Simulation summary

Compound; Symmetry; System; Functional; Result; experiment
wurtzite MgO; P6_3mc, hexagonal; +3% biaxial strain in the (11-20) plane, other dimensions held; PBE0@PBE; calculated bandgap energy 5.51 eV; unstrained MgO (cubic, Fm-3m): band gap 7.5 eV
intermetallic EuAl4; I4/mmm, tetragonal; -; GGA-PBEsol; volume 20.4 Å^3/atom; -
intermetallic Ru2FeV; Fm-3m, cubic; -; GGA-PBEsol; bulk elastic modulus 253 GPa; -
tungsten molybdenum nitride (WMoN2); P-3m1, trigonal; -; GGA-PBE; lowest ω_opt(Γ) (< 0 if imaginary) 133.7 cm⁻¹; -